second intermediate in the aqueous cleavage of the Si-O bond of Si(OH)3-OSi(NH2)3 (a cluster model of silicon oxynitride) by water, 3 further explicit waters, in pure water, associative path; at this point: adduct; ωB97M-V/SMD//B3LYP-D4; Wiberg bond order between the central Si and the leaving O: 0.48; q_IAO(central Si): 1.86 e; partial charge on the leaving oxygen from intrinsic atomic orbital analysis: -1.00 e
third transition state in the aqueous cleavage of the Si-O bond of Si(OH)F2-OH by H2PO4⁻, 3 further explicit waters, etchant at 1 mol/L, associative path; at this point: Si-O breaks; ωB97M-V/SMD//B3LYP-D4; Wiberg bond order between the central Si and the leaving O: 0.22; q_IAO(central Si): 2.01 e; partial charge on the leaving oxygen from intrinsic atomic orbital analysis: -0.74 e
fourth intermediate in the aqueous cleavage of the Si-O bond of SiF3-OSiH3 (a cluster model of SiO2) by F⁻, 6 further explicit waters, etchant at 1 mol/L, associative path; at this point: adduct; ωB97M-V/SMD//B3LYP-D4; Wiberg bond order between the central Si and the leaving O: 0.37; q_IAO(central Si): 1.97 e; partial charge on the leaving oxygen from intrinsic atomic orbital analysis: -0.85 e
the second intermediate in the aqueous cleavage of the Si-O bond of Si(CH3)F2-OSiH3 (a cluster model of a low-k organosilicate) by HF2⁻, 3 further explicit waters, etchant at 1 mol/L, associative path; at this point: adduct; ωB97M-V/SMD//B3LYP-D4; Wiberg bond order between the central Si and the leaving O: 0.41; q_IAO(central Si): 1.93 e; partial charge on the leaving oxygen from intrinsic atomic orbital analysis: -0.91 e
the second intermediate in the aqueous cleavage of the Si-O bond of Si(OSiH3)2(OH)-OSiH3 (a cluster model of SiO2) by HF with HCl, 3 further explicit waters, etchant at 1 mol/L, its parts already together, associative path; at this point: adduct; ωB97M-V/SMD//B3LYP-D4; Wiberg bond order between the central Si and the leaving O: 0.67; partial charge on the leaving oxygen from intrinsic atomic orbital analysis: -1.01 e
second transition state in the aqueous cleavage of the Si-O bond of Si(C(CH3)3)(OH)2-OSiH3 (a cluster model of a low-k film or a silane's monolayer) by HF, 3 further explicit waters, etchant at 1 mol/L, associative path; at this point: H transfer; ωB97M-V/SMD//B3LYP-D4; Wiberg bond order between the central Si and the leaving O: 0.42; q_IAO(central Si): 1.79 e; partial charge on the leaving oxygen from intrinsic atomic orbital analysis: -0.92 e
first intermediate in the aqueous cleavage of the Si-O bond of Si(OSiH3)(OH)F-OSiH3 (a cluster model of SiO2) by F⁻ with NH4⁺, 3 further explicit waters, etchant at 1 mol/L, its parts already together, associative path; at this point: adduct; ωB97M-V/SMD//B3LYP-D4; Wiberg bond order between the central Si and the leaving O: 0.65; q_IAO(central Si): 1.93 e; partial charge on the leaving oxygen from intrinsic atomic orbital analysis: -1.01 e
third transition state for cleavage of the Si–O bond in the SiO2 cluster model SiF3-OSiH3 by OH⁻ in aqueous solution, 4 further explicit waters, etchant at 1 mol/L, associative path; at this point: 2 H transfers; ωB97M-V/SMD//B3LYP-D4; Wiberg bond order between the central Si and the leaving O: 0.50; q_IAO(central Si): 1.92 e; partial charge on the leaving oxygen from intrinsic atomic orbital analysis: -1.00 e
fourth intermediate in the aqueous cleavage of the Si-O bond of SiF3-OZr(OH)3 (a cluster model of a silicate of Zr) by HF, 3 further explicit waters, etchant at 1 mol/L, associative path; at this point: adduct; ωB97M-V/SMD//B3LYP-D4; Wiberg bond order between the central Si and the leaving O: 0.45; q_IAO(central Si): 1.97 e; partial charge on the leaving oxygen from intrinsic atomic orbital analysis: -0.82 e
second transition state in the aqueous cleavage of the Si-O bond of Si(OH)3-OSi(NH2)3 (a cluster model of silicon oxynitride) by F⁻, 3 further explicit waters, etchant at 1 mol/L, associative path; at this point: Si-O breaks; ωB97M-V/SMD//B3LYP-D4; Wiberg bond order between the central Si and the leaving O: 0.23; q_IAO(central Si): 1.92 e; partial charge on the leaving oxygen from intrinsic atomic orbital analysis: -1.03 e
second transition state in the aqueous cleavage of the Si-O bond of SiH2(SiH3)-OH (a cluster model of silicon) by acid hydrolysis with H3O⁺, 3 further explicit waters, etchant at 1 mol/L, associative path; at this point: Si-O breaks and H transfer; ωB97M-V/SMD//B3LYP-D4; Wiberg bond order between the central Si and the leaving O: 0.12; q_IAO(central Si): 0.82 e; partial charge on the leaving oxygen from intrinsic atomic orbital analysis: -0.75 e
third intermediate in the aqueous cleavage of the Si-O bond of SiF3-OSn(OH)3 (a cluster model of a silicate of Sn) by OH⁻, 3 further explicit waters, etchant at 1 mol/L, associative path; at this point: adduct; ωB97M-V/SMD//B3LYP-D4; Wiberg bond order between the central Si and the leaving O: 0.48; q_IAO(central Si): 1.95 e; partial charge on the leaving oxygen from intrinsic atomic orbital analysis: -0.85 e
first intermediate in the aqueous cleavage of the Si-O bond of Si(OH)3-OH by water (helped by HF), 3 further explicit waters, etchant at 1 mol/L, associative path; at this point: adduct; ωB97M-V/SMD//B3LYP-D4; Wiberg bond order between the central Si and the leaving O: 0.72; q_IAO(central Si): 1.89 e; partial charge on the leaving oxygen from intrinsic atomic orbital analysis: -0.92 e